Calculated properties

the aqueous cleavage of the Si-N bond of Si(OH)3-NHSiH3 (a cluster model of silicon nitride) by OH⁻, 6 further explicit waters, etchant at 1 mol/L, associative path by PBE0-D3(BJ)/SMD//B3LYP-D4 (remark: this method missed its lab check; the change with temperature is unreliable; ωB97M-V's Si-N barriers are far below those from measured etch rates) → log10 of the Eyring rate per bond in s⁻¹ (80 °C, 1 mol/L of etchant) 3.0
the reaction SiH3N(CH3)2* → SiH2N(CH3)2* + H* on Ni/Si-terminated NiSi(111) precovered with 0.6 iPr-dad per nm², 1.54 nm² cell, iPr-dad: 1,4-diisopropyl-1,4-diazabutadiene by harmonic transition-state theory on r2SCAN+rVV10//rev-vdW-DF2 (remark: the same calculation in rev-vdW-DF2 missed its lab check on clean surfaces' barriers; an adsorbed state may be short-lived; may be too fast, as any rise to the separated fragments isn't counted) → log10 of the forward rate constant in s⁻¹ (200 °C) 12.7, log10 of the forward rate constant in s⁻¹ (300 °C) 12.8, log10 of the forward rate constant in s⁻¹ (400 °C) 12.9
α-quartz SiO₂ (space group P3₂21, trigonal), sulfur substituting for oxygen adjacent to aluminum substituting for silicon, charge 0, spin 1/2, about C1 symmetry, nucleus: S with 1 Si at 2.12 Å and 1 Al at 2.33 Å, part of the defect and with the most spin by DD-PBE0 on HSE06 geometries (remark: the isotropic part lacks core polarization) → isotropic ³³S hyperfine coupling a 27.4 MHz, axial ³³S hyperfine coupling b (A∥ = a + 2b) 84.8 MHz
F⁻ attack on a SiF₃-NHBH₂ cluster representing SiBN with Si–N bond rupture in aqueous medium, associative pathway, 3 additional explicit waters, etchant concentration 1 mol/L by DLPNO-CCSD(T)/CBS//B3LYP-D4 plus ωB97M-V/SMD solvation (remark: this method missed its lab check) → Gibbs energy of the reactant complex relative to the separated reactants (25 °C) 23.3 kJ/mol, Gibbs energy of the first intermediate relative to the separated reactants (adduct, 25 °C) -27.7 kJ/mol, Gibbs energy of the second transition state relative to the separated reactants (Si-O forms, 25 °C) -6.9 kJ/mol, Gibbs energy of the second intermediate relative to the separated reactants (adduct, 25 °C) -9.4 kJ/mol, Gibbs energy of the third transition state relative to the separated reactants (Si-N breaks and 3 H transfers, 25 °C) 61.2 kJ/mol, Gibbs energy of the product complex relative to the separated reactants (25 °C) -70.5 kJ/mol
B on Si's site with added H near the interface of pseudomorphic Si0.75Ge0.25 on Si(001), Si₀.₇₅Ge₀.₂₅ side of interface 1, d = 0.7 Å by HISS (remark: one site in one model; a metastable level in HSE06; the passivant doesn't stay bonded at the defect; the same calculation in HSE06 missed its lab check) → transition level above valence band of Si0.75Ge0.25 (-1/-2) 0.69 eV
bromellite (BeO), oxygen-vacancy-assisted migration of oxygen-site carbon, path: the lowest for long-range travel within one plane, charge -2 by DFT-PBEsol (remark: not checked against measurements) → migration barrier 4.93 eV
amorphous indium gallium zinc oxide with an atomic ratio of In:Ga:Zn = 2:1:3, 13 non-hydroxyl O atoms (those within 4 Å of the defect) at interstitial H (charge -1; as a hydroxyl; nearest metals Zn at 2.3 Å, In at 2.5 Å, Zn at 2.6 Å, In at 2.8 Å and In at 2.8 Å) by DFT-r2SCAN (remark: not checked against measurements; a learned potential made the glass; it may ionize in a larger cell; metals trap two of the electrons, and in HSE06 such forms are almost never as stable as charge +1; without the cell's charged background, about 0.2 eV higher per unit of positive charge) → mean initial-state O 1s binding-energy shift (relative to the same atoms without the defect) 0.11 eV
bare Cu(111), C atom (in CH3; bonded to 3 H, and to 3 Cu of the surface; one of 2 alike) of the adsorbed product of the step AlMe2* → AlMe* + Me* (earlier: AlMe3 monomer dissociates at its bond to Me), coverage 1.14 per nm² by r2SCAN ΔSCF on r2SCAN+rVV10 geometries (remark: its lab check passed, but had no case like this; the product may have lower forms) → core-level C 1s binding energy (from the Fermi level, calibrated to one measured line) 283.70 eV